Computed values

Crystal  Case  Method  Remark  Result
sphalerite-type cadmium telluride  Te-site I neighboring a Cd vacancy, charge -1, atom: Te with 3 Cd at 2.77 to 2.79 Å, 2.5 Å from the defect  r²SCAN ΔSCF  such values missed their lab check, which had only other elements  Te 3d core-level shift (CLS) referenced to the ideal bulk crystal -0.72 eV; Te 3d BE shift due to initial-state effects, relative to the perfect lattice -0.74 eV; final-state relaxation contribution to the Te 3d BE shift from the perfect-lattice value 0.02 eV
B3 aluminum arsenide  As-site Te neighboring an Al vacancy, charge -2, atom: Te with 3 Al at 2.63 Å, part of the defect  HSE06 ΔSCF on r²SCAN geometries  such values missed their lab check, which had only other elements; one k-point can split like atoms by about 0.3 eV  Te 3d binding energy minus that of tellurium substituting for arsenic in charge state +1 -1.56 eV